compound	symmetry	case	functional	lowest optical-branch frequency at the BZ center (negative for an imaginary mode) [1/cm]
RbN2	#139	(100) plane strained biaxially by -0.75%	r2SCAN	169.7
WS2	-	2D slab, isotropic in-plane strain of +0.8%	PET-OMat-S (machine-learned potential)	285.1
Be2ZnCl6	#21	-	SevenNet-l3i5 (machine-learned potential)	-67.52
CuAlTe2	#156	(0001) plane strained biaxially by -1%	PET-OMAD-S (machine-learned potential)	34.86